DFT (LDA) predicts that zirconium tetrachloride (space group #13) has an E_form of -2.12 eV/atom. As measured, it has a formation enthalpy of -980.52 kJ/mol (polycrystal, 298.15 K, chlorination calorimetry).
DFT-PBEsol gives the (10-10) facet of Zr3CN2 (space group #164) (5.6 Å film) an avg. NN distance rNN of 2.080 Å, a distance between the top and bottom atomic planes of the slab of 4.232 Å and a shortest interatomic distance d_min of 2.032 Å.
hybrid DFT (HSE06) gives the (100) surface of Sc3GaN4 (space group I4/mmm) (9.0 Å film) a calculated minimum direct energy gap of 2.061 eV.
PET-MAD-S 1.6 (machine-learned potential) gives a neutral N vacancy (V(N)) (site 3 of 3) in AlGa3N3As (space group #156) (32-atom cell, from the pure elements) a formation enthalpy of 2.64 eV.